Compound	Space group	Theory	σ_abs/V for a small spherical nanoparticle in water at λ = 400–700 nm [μm²/μm³]	σ_abs/V for a small spherical nanoparticle in water at λ = 700–1350 nm [μm²/μm³]
FeNiPdPt	I-4m2, tetragonal	r2SCAN	11	3.9
Hf8C5	R-3m, rhombohedral	r2SCAN	17	7.4
ScHf5	Cm	r2SCAN	12	5.2
AuTa2Se6	C2/m, monoclinic	r²SCAN+rVV10	10	6.0
Nb5AlSn2	I4/mcm, tetragonal	r2SCAN	13	4.7
SrCa2GaO	P4/mmm	r2SCAN	17	14
Mg2CuGa	P2_1/m, monoclinic	r2SCAN	10	3.8
alpha-La3Al11	-	r2SCAN	11	3.6
Y2BC2	I4/mmm, tetragonal	r2SCAN	20	7.9
pyrite-type PtSb2	-	r2SCAN	7.0	1.8
Ca2PdIn8	P4/mmm, tetragonal	r2SCAN	12	2.5
V3Mo2Al	P4/mmm	r2SCAN	9.9	2.6
LaIr2GeAs	P4/nmm	r2SCAN	15	6.3
SrMg11Ni	C2/m	r2SCAN	12	3.0
AgZnIn2	Amm2, orthorhombic	r2SCAN	6.3	1.6
Ti2V4C3P3	C2/c, monoclinic	r2SCAN	13	4.7